Computed values

Within r2SCAN+rVV10, a top Hf atom (originally bonded to 5 O) carrying 2 OCH3 (the surface has 2 H on its O atoms) on bare a-HfO2 slab (1.19 nm² cell) (remark: a state may be metastable; one patch of a glass that a learned potential made) is found to have a Bader charge of the Hf atom of 2.70 e, a total Bader charge of the ligands of -1.33 e, an outward displacement of the Hf atom of 0.17 Å, a length of the Hf atom's shortest bond to the surface of 1.98 Å and a number of the Hf atom's remaining bonds to the surface of 4.

Within r²SCAN, a Hf atom occupying a Mg lattice site in magnesium aluminium oxide spinel [No. 227] is found to have a Bader charge of the Hf atom (defect charge +2) of 2.63 e, a Bader charge of the Hf atom (defect charge +1) of 2.14 e and a Bader charge of the Hf atom (defect charge 0) of 1.61 e.

Hf on Al's site in CuAu-ordered GaAlAs2 [P-4m2] (an ordered alloy) was studied in r²SCAN, where its Bader charge of the Hf atom (defect charge +1) equals 1.84 e and its Bader charge of the Hf atom (defect charge 0) equals 1.67 e.

A Hf atom occupying a Mo lattice site in 2H-molybdenum(IV) telluride [No. 194] was studied in r2SCAN+rVV10 (remark: this charge state isn't settled), where its Bader charge of the Hf atom (defect charge 0) equals 1.64 e.

A top Hf atom (originally bonded to already come out onto the surface, 6.3 Å from its site, and has 6 F) carrying 2 Cl (the surface has 2 F fewer) on fluorinated monoclinic HfO2(-111) surface at a F coverage of 18.3 nm⁻² (in a rebuilt form of the surface, 1.31 nm² cell) was studied in r2SCAN+rVV10 (remark: the surface has many rebuilt forms, and lower ones may exist; the surface is metastable, as it has a lower form), where its Bader charge of the Hf atom equals 2.69 e, its total Bader charge of the ligands equals -1.23 e, its outward displacement of the Hf atom equals 0.01 Å, its length of the Hf atom's shortest bond to the surface equals 2.17 Å and its number of the Hf atom's remaining bonds to the surface equals 3.

Within r²SCAN, a Hf atom occupying an Al lattice site in Y3Al5O12 garnet (on the 16a site with 6 O neighbours at a mean 1.92 Å) (remark: this charge state isn't settled) is found to have a Bader charge of the Hf atom (defect charge +1) of 2.71 e and a Bader charge of the Hf atom (defect charge -1) of 2.33 e.

Within r2SCAN+rVV10, a top Hf atom (originally bonded to 6 F) carrying 3 acac (the surface has 3 F fewer) on amorphous-phase HfF4 (1.39 nm² cell) (remark: a state may be metastable; crowded by its periodic images; includes a rearrangement of the surface; one site of one small amorphous model) is found to have a Bader charge of the Hf atom of 2.85 e, a total Bader charge of the ligands of -1.80 e, an outward displacement of the Hf atom of 0.59 Å, a length of the Hf atom's shortest bond to the surface of 2.13 Å and a number of the Hf atom's remaining bonds to the surface of 3.

The added Hf atom (originally bonded to 6 F) carrying 3 acac (the surface has 3 F fewer) on HfF4(100) with an extra HfF4 formula unit (1.52 nm² cell) was studied in r2SCAN+rVV10 (remark: a state may be metastable; crowded by its periodic images), where its Bader charge of the Hf atom equals 2.81 e, its total Bader charge of the ligands equals -1.80 e, its outward displacement of the Hf atom equals 0.75 Å, its length of the Hf atom's shortest bond to the surface equals 2.06 Å and its number of the Hf atom's remaining bonds to the surface equals 2.

Within r²SCAN, Hf on Pb's site in tetragonal PbTiO3 [P4mm] is found to have a Bader charge of the Hf atom (defect charge +2) of 2.77 e.

Within r²SCAN, a Hf atom occupying a Ga lattice site in Al7GaN8 [No. 8] (an ordered alloy) is found to have a Bader charge of the Hf atom (defect charge +1) of 2.34 e.

Within r²SCAN, a Hf atom occupying a Si lattice site in sinoite (disilicon dinitride oxide) is found to have a Bader charge of the Hf atom (defect charge 0) of 2.48 e and a Bader charge of the Hf atom (defect charge -2) of 2.33 e.

Hf on Al's site in AlSb [F-43m] was studied in r2SCAN+rVV10, where its Bader charge of the Hf atom (defect charge +1) equals 1.62 e and its Bader charge of the Hf atom (defect charge -1) equals 1.21 e.